Relaxed structures from a DFT study of interstitial O near the interface of amorphous HfO2 on amorphous InGaZnO4

They can include metastable forms and reference structures, such as a clean host or a free molecule. Learned potentials proposed many of the starting structures, and made any amorphous part.

A periodic cell (Ga20Hf40In20O161Zn20), relaxed in r2SCAN:
261
Lattice="11 0 0 0 11 0 0 0 26.3517" pbc="T T T"
O 7.931 1.047 0.072
O 6.055 8.364 0.119
In 1.736 9.299 0.247
O 4.368 5.664 0.434
O 5.246 0.047 0.485
Ga 0.837 4.274 0.702
O 3.443 8.235 0.672
In 9.628 2.052 0.931
O 10.35 5.513 0.851
Zn 5.234 1.996 1.012
O 0.212 7.907 1.156
O 7.652 9.756 1.529
Zn 6.973 7.44 1.584
O 7.175 5.375 1.686
In 4.858 9.529 1.829
In 1.903 1.007 1.916
In 9.704 9.499 1.886
O 0.761 10.243 1.882
O 0.703 2.775 1.966
O 1.826 5.309 1.977
Zn 7.276 0.571 2.063
O 3.662 2.135 2.222
Ga 8.991 5.46 2.223
In 3.642 6.564 2.192
O 8.777 7.405 2.301
O 6.604 2.377 2.397
Ga 0.677 6.732 2.507
O 9.271 0.802 2.673
O 9.22 3.619 2.657
O 5.362 7.705 2.789
Zn 2.965 3.76 2.907
Zn 6.196 4.177 2.927
O 3.227 10.414 2.851
O 2.017 7.784 3.149
O 5.861 10.82 3.408
O 4.512 4.871 3.483
O 10.46 5.892 3.637
Ga 1.649 9.583 3.587
Zn 4.257 0.914 3.725
In 0.1 3.805 3.788
Zn 8.14 2.412 3.858
O 10.32 9.249 3.949
O 1.234 0.596 4.102
O 7.655 5.957 4.531
In 9.112 7.564 4.521
In 10.2 0.343 4.606
O 1.99 3.975 4.583
In 5.778 7.154 4.762
Ga 6.843 10.352 4.859
O 6.773 3.251 5.038
O 3.669 6.794 4.994
O 7.285 8.62 5.005
O 8.172 0.658 5.237
O 10.205 2.61 5.208
O 3.742 1.721 5.396
O 2.065 9.412 5.449
In 3.64 4.779 5.57
Ga 7.264 4.789 5.899
In 2.022 0.615 6.096
Zn 5.429 2.147 6.072
Ga 2.998 7.995 6.16
O 5.974 0.075 6.337
O 5.639 5.574 6.338
O 9.921 7.504 6.471
O 10.965 10.735 6.508
O 4.755 8.461 6.735
Zn 0.383 8.794 6.773
Ga 10.634 3.05 6.948
Ga 7.737 0.972 7.089
O 0.075 4.763 7.437
O 8.342 4.887 7.394
O 1.812 7.436 7.434
Ga 4.873 10.134 7.485
O 0.998 1.919 7.617
O 3.264 4.476 7.592
Ga 9.764 6.094 7.591
O 6.464 2.243 7.706
Zn 5.565 6.95 7.73
O 3.138 10.723 7.715
O 9.189 2.164 7.768
Zn 1.736 5.609 8.111
O 8.459 10.591 8.076
In 10.397 0.397 8.453
O 7.203 7.26 8.692
O 0.587 9.551 8.844
In 7.799 3.466 8.925
O 5.748 10.412 9.055
Zn 2.03 2.274 9.167
Ga 4.199 4.527 9.265
O 4.505 6.434 9.254
O 10.256 6.688 9.327
In 7.558 9.184 9.261
Ga 2.37 9.997 9.266
Zn 5.497 1.389 9.439
O 3.935 2.669 9.559
O 6.095 4.472 10.004
O 3.646 8.904 9.994
O 2.393 5.396 10.108
Ga 10.892 8.345 10.075
O 2.157 0.469 10.298
O 7.17 1.963 10.278
O 10.082 0.948 10.42
Ga 3.149 7.142 10.533
O 9.044 3.973 10.561
In 6.322 6.587 10.557
O 9.268 9.045 10.607
Ga 9.635 5.699 10.773
O 1.335 2.753 10.949
O 1.396 7.92 11.062
O 6.484 8.766 11.09
Ga 4.919 9.84 11.102
O 5.067 0.669 11.316
In 8.295 0.64 11.357
Zn 0.645 0.638 11.563
In 3.394 1.835 11.582
Ga 1.705 4.409 11.633
O 8.18 6.428 11.615
Zn 6.723 3.32 11.701
O 0.009 5.226 11.895
O 4.536 6.75 11.87
O 3.494 3.92 12.13
In 9.859 3.221 12.416
In 8.571 8.449 12.553
O 0.287 9.973 12.556
O 4.221 9.417 12.782
O 7.922 2.169 12.877
Ga 4.445 5.238 12.886
Ga 1.066 8.351 12.951
O 8.044 10.501 13.023
O 6.164 4.523 13.122
O 10.785 1.577 13.211
O 2.66 1.036 13.349
O 10.395 7.503 13.328
O 2.022 6.723 13.432
Zn 5.514 8.259 13.486
O 1.193 3.934 13.589
Zn 7.745 5.775 13.659
O 7.207 7.613 13.833
O 9.4 4.602 13.949
Zn 10.291 10.729 13.958
Hf 0.23 5.745 14.094
Zn 3.288 10.335 14.158
Hf 1.441 2.149 14.477
Hf 7.415 0.98 14.614
O 4.25 5.543 14.711
O 1.848 8.884 14.736
O 5.646 2.274 15.073
Hf 2.983 7.172 15.265
O 4.713 8.238 15.325
Hf 5.652 4.253 15.4
O 8.967 10.892 15.374
O 0.672 0.334 15.512
O 7.343 5.191 15.601
O 8.433 2.373 15.692
O 6.093 10.854 15.729
O 1.637 5.697 15.801
O 2.88 2.65 15.87
O 10.18 6.051 15.86
O 0.108 2.803 15.956
Hf 9.174 4.295 16.136
O 3.357 10.752 16.062
Hf 4.52 1.288 16.539
Hf 9.991 1.171 16.558
Hf 1.318 9.778 16.726
Hf 5.84 9.068 16.777
O 7.516 8.084 16.941
O 2.389 7.898 17.142
O 10.784 8.317 17.1
O 5.393 4.308 17.339
Hf 0.558 6.459 17.391
Hf 1.757 3.397 17.506
O 10.867 4.397 17.623
O 10.507 10.662 17.834
O 8.284 4.664 17.901
O 5.078 7.439 17.912
O 5.854 1.492 18.049
Hf 6.721 6.157 18.176
Hf 9.046 8.791 18.162
O 9.32 2.01 18.274
O 3.464 2.3 18.279
O 2.269 10.341 18.357
O 2.094 5.208 18.527
O 5.116 9.948 18.534
O 7.972 10.448 18.567
O 1.021 2.108 18.787
Hf 3.544 8.556 19.025
Hf 5.228 3.233 19.16
Hf 9.764 3.824 19.224
O 8.089 7.242 19.223
O 10.568 6.262 19.258
Hf 9.684 0.465 19.661
Hf 2.562 0.876 19.722
O 5.803 5.332 19.701
O 1.65 7.882 19.711
Hf 6.33 0.271 19.765
O 9.978 9.033 19.989
O 6.855 2.535 20.178
Hf 1.392 5.913 20.325
O 4.569 1.283 20.39
O 8.573 4.822 20.457
O 0.521 0.221 20.628
O 4.245 7.608 20.649
O 3.007 9.969 20.644
O 9.66 2.299 20.725
O 0.354 4.203 20.662
O 4.176 3.818 20.797
Hf 9.258 6.682 20.896
O 8.132 0.194 20.954
Hf 0.767 9.193 21.115
O 6.009 9.912 21.438
O 2.276 2.012 21.463
Hf 4.674 5.715 21.586
O 0.148 7.039 21.749
Hf 0.398 2.505 21.75
Hf 7.613 3.547 21.754
O 7.941 7.809 21.888
O 2.54 5.903 21.957
Hf 4.175 2.33 22.335
O 6.514 5.188 22.272
Hf 4.189 9.222 22.264
Hf 7.909 9.766 22.404
O 2.113 8.636 22.607
O 10.096 9.518 22.606
O 8.946 5.534 22.811
O 4.083 0.224 22.856
O 6.222 2.433 22.888
O 5.081 7.361 23.08
O 8.811 2.825 23.243
O 4.166 4.275 23.215
O 0.051 1.05 23.365
Hf 1.537 6.916 23.445
O 0.516 3.489 23.485
Hf 7.249 6.689 23.558
O 1.212 0.178 23.668
O 8.485 0.052 24.056
O 7.216 8.743 24.114
O 3.291 2.118 24.313
Hf 9.698 4.402 24.347
O 3.981 9.253 24.517
Hf 10.387 10.311 24.455
O 6.123 0.322 24.594
Hf 7.386 1.952 24.56
O 0.104 5.981 24.604
O 2.956 6.298 24.7
Hf 4.141 0.226 24.887
O 5.899 5.83 24.893
O 0.629 8.543 24.925
Hf 1.232 2.001 24.957
Hf 3.97 4.303 25.178
O 8.514 6.34 25.205
Hf 4.584 7.389 25.308
O 8.187 3.627 25.529
O 5.538 3.061 25.773
Hf 7.256 10.003 25.791
O 10.72 3.237 25.88
Hf 10.171 7.214 25.886
O 9.297 9.187 25.911
O 10.877 0.701 25.96
O 2.223 3.612 26.009
O 2.461 0.378 26.199
Zn 6.778 4.748 26.257

A periodic cell (Ga20Hf40In20O161Zn20), relaxed in r2SCAN:
261
Lattice="11 0 0 0 11 0 0 0 26.3517" pbc="T T T"
O 7.95 1.049 0.055
O 6.069 8.383 0.102
In 1.72 9.284 0.23
O 4.377 5.691 0.445
O 5.215 0.085 0.471
Ga 0.828 4.289 0.71
O 3.445 8.252 0.65
In 9.658 2.007 0.936
O 10.359 5.533 0.906
Zn 5.232 2.012 1.016
O 0.214 7.921 1.152
O 7.664 9.759 1.509
Zn 6.97 7.427 1.566
O 7.174 5.363 1.682
In 4.871 9.539 1.797
In 1.919 0.997 1.889
In 9.714 9.514 1.873
O 0.767 10.254 1.863
Zn 7.274 0.575 2.04
O 0.708 2.762 1.957
O 1.826 5.305 1.995
O 3.655 2.136 2.217
In 3.636 6.576 2.198
Ga 8.98 5.455 2.253
O 8.777 7.406 2.282
O 6.61 2.375 2.398
Ga 0.661 6.726 2.5
O 9.278 0.778 2.663
O 9.225 3.612 2.677
O 5.365 7.715 2.774
O 3.232 10.412 2.828
Zn 2.962 3.76 2.909
Zn 6.191 4.174 2.927
O 2.007 7.787 3.132
O 5.866 10.819 3.389
O 4.51 4.869 3.481
Ga 1.652 9.586 3.577
Zn 4.257 0.905 3.716
O 10.457 5.899 3.657
In 0.105 3.803 3.789
Zn 8.135 2.412 3.863
O 10.329 9.25 3.937
O 1.241 0.588 4.092
O 7.662 5.961 4.517
In 9.12 7.571 4.516
In 10.208 0.342 4.604
O 1.992 3.97 4.59
In 5.784 7.166 4.75
Ga 6.848 10.359 4.844
O 6.767 3.26 5.037
O 3.672 6.803 4.972
O 7.294 8.627 4.992
O 8.176 0.668 5.224
O 10.22 2.599 5.209
O 3.747 1.709 5.388
O 2.074 9.413 5.439
In 3.644 4.79 5.565
Ga 7.266 4.799 5.892
In 2.026 0.611 6.09
Zn 5.427 2.15 6.071
Ga 3.004 7.997 6.149
O 5.979 0.076 6.325
O 5.644 5.592 6.326
O 9.92 7.505 6.472
O 10.97 10.728 6.504
O 4.762 8.461 6.724
Zn 0.389 8.788 6.774
Ga 10.641 3.046 6.948
Ga 7.739 0.972 7.083
O 0.077 4.759 7.437
O 8.341 4.889 7.39
O 1.819 7.43 7.42
Ga 4.879 10.136 7.475
O 1.003 1.913 7.615
O 3.274 4.482 7.586
Ga 9.766 6.093 7.59
O 6.465 2.242 7.702
Zn 5.565 6.953 7.731
O 3.142 10.718 7.71
O 9.191 2.163 7.765
Zn 1.74 5.606 8.108
O 8.461 10.586 8.063
In 10.399 0.39 8.447
O 7.201 7.263 8.694
O 0.593 9.542 8.841
In 7.8 3.465 8.922
O 5.751 10.412 9.045
Zn 2.031 2.271 9.167
Ga 4.201 4.528 9.267
O 4.505 6.436 9.255
O 10.258 6.683 9.327
In 7.558 9.188 9.261
Ga 2.375 9.997 9.262
Zn 5.498 1.385 9.438
O 3.937 2.67 9.556
O 6.096 4.474 10.005
O 3.645 8.903 9.999
O 2.391 5.395 10.108
Ga 10.895 8.34 10.076
O 2.157 0.467 10.294
O 7.169 1.964 10.277
O 10.085 0.938 10.412
Ga 3.147 7.14 10.536
O 9.032 3.973 10.57
In 6.321 6.591 10.56
O 9.27 9.04 10.605
Ga 9.63 5.699 10.776
O 1.343 2.752 10.949
O 1.393 7.912 11.072
O 6.483 8.771 11.092
Ga 4.914 9.838 11.111
O 5.064 0.666 11.312
In 8.3 0.648 11.358
Zn 0.645 0.633 11.56
In 3.394 1.836 11.581
Ga 1.701 4.408 11.637
O 8.178 6.432 11.618
Zn 6.731 3.333 11.698
O 0.001 5.224 11.901
O 4.533 6.75 11.873
O 3.496 3.922 12.132
In 9.85 3.233 12.435
In 8.57 8.45 12.551
O 0.286 9.97 12.562
O 4.218 9.418 12.791
O 7.917 2.173 12.879
Ga 4.448 5.238 12.89
Ga 1.057 8.346 12.961
O 8.056 10.505 13.023
O 6.171 4.532 13.131
O 10.78 1.576 13.199
O 2.655 1.03 13.343
O 10.388 7.498 13.343
O 2.012 6.718 13.45
Zn 5.51 8.261 13.497
O 1.19 3.936 13.586
Zn 7.75 5.785 13.682
O 7.205 7.619 13.836
O 9.392 4.611 13.967
Zn 10.277 10.732 13.952
Hf 0.224 5.74 14.114
Zn 3.275 10.331 14.166
Hf 1.435 2.145 14.468
Hf 7.411 0.986 14.618
O 4.251 5.543 14.715
O 1.839 8.879 14.747
O 5.644 2.28 15.069
Hf 2.976 7.163 15.277
O 4.699 8.238 15.329
Hf 5.66 4.258 15.4
O 8.964 10.903 15.376
O 0.672 0.343 15.512
O 7.343 5.207 15.633
O 8.424 2.381 15.696
O 6.08 10.856 15.723
O 1.641 5.68 15.828
O 2.879 2.646 15.853
O 0.094 2.826 15.928
O 10.188 6.046 15.886
O 3.342 10.751 16.074
Hf 9.179 4.295 16.173
Hf 4.513 1.29 16.529
Hf 9.996 1.19 16.552
Hf 1.304 9.775 16.73
Hf 5.817 9.072 16.784
O 7.499 8.086 16.927
O 10.784 8.301 17.118
O 2.38 7.888 17.152
O 5.383 4.32 17.337
Hf 0.575 6.449 17.427
Hf 1.764 3.399 17.485
O 10.88 4.388 17.636
O 10.479 10.653 17.81
O 8.297 4.67 17.934
O 5.075 7.444 17.926
O 5.852 1.509 18.031
Hf 9.029 8.799 18.128
Hf 6.729 6.154 18.165
O 9.325 2.035 18.265
O 3.466 2.311 18.27
O 2.242 10.305 18.378
O 5.089 9.964 18.526
O 7.947 10.456 18.54
O 2.099 5.196 18.556
O 1.026 2.054 18.691
Hf 3.521 8.542 19.042
Hf 5.209 3.25 19.152
O 8.112 7.235 19.2
Hf 9.814 3.833 19.274
O 10.577 6.199 19.305
Hf 9.65 0.477 19.626
Hf 6.315 0.291 19.726
Hf 2.546 0.879 19.708
O 5.818 5.33 19.703
O 1.652 7.84 19.74
O 9.97 9.027 19.954
O 6.836 2.531 20.16
O 4.555 1.297 20.371
Hf 1.381 5.85 20.369
O 8.595 4.817 20.501
O 0.48 0.226 20.585
O 9.663 2.274 20.72
O 0.39 4.123 20.716
O 4.26 7.613 20.67
O 3.019 9.947 20.661
O 4.157 3.844 20.793
O 8.106 0.2 20.931
Hf 9.243 6.694 20.911
Hf 0.706 9.205 21.09
O 2.256 2.013 21.423
O 6.013 9.903 21.392
Hf 4.677 5.724 21.597
Hf 7.576 3.531 21.733
O 0.134 7.04 21.786
Hf 0.348 2.345 21.858
O 7.878 7.803 21.858
O 2.539 5.96 22.003
Hf 4.283 9.26 22.231
Hf 4.138 2.339 22.325
O 6.512 5.182 22.279
Hf 7.904 9.769 22.392
O 9.98 9.481 22.518
O 2.134 8.601 22.687
O 4.161 0.257 22.835
O 8.951 5.593 22.848
O 6.209 2.429 22.89
O 1.529 9.927 22.964
O 5.096 7.374 23.086
O 8.821 2.817 23.189
O 4.146 4.277 23.223
O 0.422 0.95 23.41
O 0.471 3.486 23.517
Hf 1.464 6.817 23.531
Hf 7.244 6.694 23.562
O 8.58 0.066 24.016
O 7.249 8.744 24.105
O 3.233 2.086 24.286
Hf 9.668 4.383 24.331
Hf 10.524 10.321 24.285
Hf 7.42 1.915 24.517
O 4.014 9.272 24.481
O 6.178 0.279 24.574
O 0.083 5.917 24.682
O 2.947 6.314 24.725
Hf 4.167 0.236 24.87
O 5.879 5.832 24.89
O 0.62 8.455 24.892
Hf 1.192 2.041 24.967
Hf 3.976 4.329 25.194
O 8.479 6.346 25.247
Hf 4.59 7.414 25.302
O 8.145 3.619 25.466
O 5.502 3.064 25.778
Hf 7.338 9.991 25.774
O 10.881 0.678 25.902
O 10.684 3.253 25.91
Hf 10.132 7.221 25.914
O 9.353 9.211 25.876
O 2.216 3.672 26
O 2.424 0.333 26.111
Zn 6.776 4.746 26.248

A periodic cell (Ga20Hf40In20O161Zn20, net moment 2 μB), relaxed in r2SCAN:
261
Lattice="11 0 0 0 11 0 0 0 26.3517" pbc="T T T"
O 7.814 1.02 0.047
O 2.575 1.146 0.033
O 6.095 8.394 0.124
In 1.698 9.16 0.248
O 4.445 5.725 0.448
O 5.085 0.08 0.458
O 3.499 8.284 0.645
Ga 0.918 4.341 0.668
In 9.47 2.181 0.838
O 10.388 5.573 0.929
Zn 5.148 2.021 1.005
O 0.201 7.937 1.134
O 7.645 9.783 1.533
O 7.208 5.48 1.718
Zn 7.028 7.588 1.655
In 9.734 9.608 1.839
O 0.822 10.296 1.817
O 1.901 5.409 1.914
In 4.842 9.594 1.854
Zn 7.272 0.61 2.044
In 1.891 1.099 2.046
O 0.848 2.945 2.029
In 3.685 6.625 2.201
O 3.717 2.203 2.343
O 6.64 2.452 2.29
Ga 9.011 5.525 2.297
O 8.83 7.479 2.346
Ga 0.682 6.746 2.476
O 9.278 0.866 2.616
O 9.227 3.667 2.674
Zn 6.146 4.222 2.804
O 5.384 7.788 2.81
Zn 2.928 3.837 2.905
O 3.229 10.454 2.917
O 2.015 7.834 3.101
O 5.877 10.898 3.397
O 4.526 4.936 3.465
Ga 1.617 9.607 3.583
O 10.496 5.942 3.671
Zn 4.261 0.95 3.787
Zn 8.101 2.476 3.819
In 0.104 3.856 3.813
O 10.384 9.33 3.914
O 1.22 0.647 4.116
O 7.706 6.011 4.546
In 9.159 7.642 4.528
In 10.188 0.413 4.597
O 1.997 4.075 4.606
In 5.814 7.197 4.769
Ga 6.852 10.401 4.847
O 6.768 3.268 5.048
O 3.692 6.85 4.971
O 7.317 8.676 4.992
O 8.173 0.709 5.223
O 10.225 2.644 5.223
O 3.727 1.745 5.454
O 2.048 9.434 5.453
In 3.666 4.835 5.564
Ga 7.283 4.816 5.88
In 2.013 0.631 6.116
Zn 5.421 2.191 6.098
Ga 3.014 8.032 6.152
O 5.979 0.108 6.329
O 5.66 5.614 6.323
O 9.939 7.545 6.484
O 10.958 10.769 6.502
O 4.778 8.488 6.727
Zn 0.407 8.825 6.782
Ga 10.644 3.078 6.964
Ga 7.742 1.003 7.084
O 0.085 4.791 7.446
O 8.35 4.908 7.39
O 1.844 7.458 7.435
Ga 4.886 10.162 7.48
O 1 1.939 7.633
O 3.296 4.507 7.589
Ga 9.768 6.12 7.589
O 6.468 2.263 7.72
Zn 5.569 6.972 7.734
O 3.143 10.723 7.716
O 9.194 2.188 7.773
Zn 1.757 5.627 8.099
O 8.458 10.612 8.063
In 10.397 0.413 8.45
O 7.212 7.28 8.69
O 0.595 9.561 8.842
In 7.804 3.486 8.927
O 5.753 10.428 9.055
Zn 2.034 2.286 9.179
Ga 4.211 4.54 9.269
O 4.52 6.45 9.261
O 10.258 6.7 9.33
In 7.565 9.206 9.258
Ga 2.38 10.002 9.266
Zn 5.51 1.404 9.451
O 3.942 2.681 9.563
O 6.104 4.484 10.012
O 3.651 8.911 10.003
O 2.409 5.402 10.115
Ga 10.898 8.354 10.074
O 2.164 0.473 10.299
O 7.186 1.972 10.285
O 10.096 0.946 10.419
Ga 3.159 7.149 10.538
O 9.039 3.981 10.575
In 6.336 6.603 10.556
O 9.274 9.056 10.605
Ga 9.64 5.707 10.776
O 1.343 2.763 10.957
O 1.398 7.917 11.068
O 6.495 8.781 11.092
Ga 4.926 9.85 11.105
O 5.075 0.677 11.322
In 8.314 0.651 11.367
Zn 0.654 0.611 11.564
In 3.399 1.839 11.585
Ga 1.711 4.419 11.64
O 8.188 6.44 11.617
Zn 6.759 3.333 11.706
O 0.009 5.23 11.902
O 4.548 6.753 11.877
O 3.498 3.918 12.148
In 9.878 3.229 12.427
In 8.579 8.449 12.55
O 0.281 9.953 12.565
O 4.229 9.415 12.78
O 7.938 2.17 12.89
Ga 4.466 5.234 12.879
Ga 1.058 8.329 12.958
O 8.082 10.504 13.034
O 6.19 4.532 13.132
O 10.777 1.553 13.193
O 2.644 1.005 13.328
O 2.015 6.695 13.438
O 10.39 7.488 13.354
Zn 5.516 8.252 13.484
O 1.172 3.916 13.58
Zn 7.767 5.79 13.695
O 7.214 7.62 13.837
O 9.39 4.599 13.969
Zn 10.27 10.718 13.955
Hf 0.222 5.726 14.119
Zn 3.283 10.315 14.156
Hf 1.426 2.121 14.453
Hf 7.432 0.972 14.625
O 4.26 5.52 14.708
O 1.846 8.856 14.737
O 5.661 2.258 15.041
Hf 2.986 7.13 15.261
O 4.704 8.218 15.316
Hf 5.674 4.236 15.375
O 8.981 10.89 15.399
O 0.675 0.317 15.524
O 8.434 2.358 15.727
O 7.343 5.207 15.656
O 6.097 10.833 15.714
O 2.88 2.628 15.822
O 1.643 5.651 15.817
O 0.09 2.799 15.911
O 10.194 6.022 15.897
O 3.366 10.731 16.058
Hf 9.187 4.272 16.176
Hf 4.518 1.277 16.497
Hf 10.013 1.165 16.588
Hf 1.29 9.724 16.703
Hf 5.828 9.051 16.769
O 7.507 8.069 16.917
O 2.392 7.847 17.128
O 10.795 8.26 17.123
O 5.375 4.261 17.308
Hf 0.591 6.407 17.439
Hf 1.759 3.355 17.454
O 10.873 4.337 17.634
O 10.456 10.597 17.835
O 8.296 4.623 17.941
O 5.073 7.405 17.895
O 5.839 1.455 18.016
Hf 6.737 6.112 18.129
Hf 9.035 8.758 18.137
O 3.46 2.282 18.238
O 9.322 1.986 18.311
O 2.25 10.235 18.334
O 2.104 5.145 18.532
O 5.102 9.908 18.544
O 1.019 1.944 18.59
O 7.948 10.406 18.578
Hf 3.519 8.497 18.986
Hf 5.203 3.209 19.117
O 8.102 7.179 19.178
Hf 9.804 3.804 19.289
O 10.576 6.121 19.3
Hf 6.286 0.257 19.743
Hf 9.633 0.429 19.651
Hf 2.531 0.829 19.653
O 5.823 5.284 19.669
O 1.657 7.757 19.68
O 9.971 8.882 19.98
O 6.824 2.466 20.131
O 4.533 1.272 20.336
Hf 1.392 5.758 20.369
O 8.607 4.783 20.532
O 0.478 0.152 20.577
O 4.259 7.584 20.64
O 2.96 9.903 20.619
O 4.119 3.837 20.737
O 0.418 4.027 20.663
O 9.62 2.233 20.785
O 8.08 0.134 20.95
Hf 9.264 6.695 20.889
Hf 0.79 9.108 21.047
O 2.244 1.967 21.338
O 5.91 9.967 21.521
Hf 4.685 5.689 21.562
Hf 7.566 3.461 21.714
O 0.167 6.992 21.744
O 7.894 7.822 21.834
Hf 0.355 2.258 21.856
O 2.561 5.912 21.975
O 6.527 5.133 22.249
Hf 4.176 9.085 22.226
Hf 4.118 2.37 22.253
Hf 7.972 9.767 22.454
O 2.074 8.65 22.626
O 10.097 9.517 22.574
O 4.137 0.227 22.784
O 6.134 2.382 22.819
O 8.988 5.632 22.857
O 5.124 7.299 23.021
O 4.155 4.258 23.211
O 8.634 2.863 23.319
O 0.403 0.885 23.386
O 0.369 3.432 23.475
Hf 7.266 6.668 23.497
Hf 1.496 6.906 23.478
O 3.117 1.91 24.029
O 7.261 8.676 24.12
O 8.551 10.982 24.079
Hf 9.692 4.362 24.346
O 4.158 9.238 24.406
Hf 10.517 10.351 24.412
O 6.093 0.259 24.553
Hf 7.171 2.002 24.619
O 0.105 5.907 24.654
O 2.998 6.402 24.699
O 0.527 8.412 24.838
Hf 4.041 0.21 24.934
O 5.907 5.806 24.862
Hf 1.179 1.992 24.992
O 1.948 10.606 25.092
Hf 4.048 4.44 25.191
O 8.469 6.27 25.261
Hf 4.662 7.455 25.293
O 5.449 2.933 25.637
O 8.219 3.557 25.692
O 2.273 3.767 25.849
Hf 7.312 9.998 25.755
O 10.728 0.8 25.944
O 10.761 3.324 25.93
Hf 10.137 7.198 25.886
O 9.334 9.203 25.945
Zn 7.025 5.002 26.23
